mBEEF predicts that a neutral H interstitial in Ca2Pd3Bi (R-3m) (24-atom cell) has a density of states within about 0.4 eV of the Fermi level of 0.414 states/eV per atom.
HSE12s predicts that CdSn4Te5(110) surface (I4, No. 79) (13.9 Å film) has a calculated band gap of 0.40 eV.
DFT (PBEsol) predicts that the neutral Co vacancy in CoAl5 (I4/mcm, No. 140) (24-atom cell, Al-rich) has a formation energy of 1.21 eV.
r2SCAN+D3(BJ) gives Ga substituting for Si (next to 2 Hf, 2 Mo and 2 Pt) in HfMoPt4Si6 (Pm) (1 in 12) (remark: doubtful: it includes the strain energy of another functional's geometry) a substitution energy of 0.64 eV.
r2SCAN+D3(BJ) gives a neutral Au-on-As antisite in AuAsTe (Pca21) (24-atom cell, from the pure elements) a formation energy of 1.27 eV.
r2SCAN meta-GGA gives HfAgZn(100) surface (I4mm, No. 107) (7.6 Å film) a work function of 3.94 eV.
HSE06 hybrid DFT predicts that BeP2 (P21/c, No. 14) has a volume of 16.1 Å³ per atom.
MACE-MPA-0+D3(BJ) (machine-learned potential) predicts that the neutral S vacancy in Rb2Ni3S4 (Fmmm, No. 69) (36-atom cell, from the pure elements) has a formation energy of 2.46 eV.
DFT (PBEsol) gives Mn3Co5Ni2 (P4/mmm, No. 123) (remark: not the ground state) a shear modulus (Hill average) of 127.9 GPa, a Young's modulus (Hill average) of 324.5 GPa, an elastic constant C11 of 424.4 GPa, an elastic constant C12 of 62.05 GPa, an elastic constant C13 of 194.5 GPa and an elastic constant C33 of 363.3 GPa.
r2SCAN meta-GGA gives As substituting for Te in SrAg2Te2 (I4/mmm) (1 in 18) a substitution energy of 1.28 eV.
DFT-LDA gives the (001) surface of Cr2ZrS4 (C2/m) (10.8 Å film) a density of states within about 0.2 eV of the Fermi level of 0.540 states/eV per atom, a spin polarisation near the Fermi level of 34.48 % and a largest spin moment on one atom of 2.923 μB.
HSE12s+SOC predicts that In2Ga2AlAs5(100) surface (I-4m2, No. 119) (6.2 Å film) has a calculated band gap of 0.69 eV.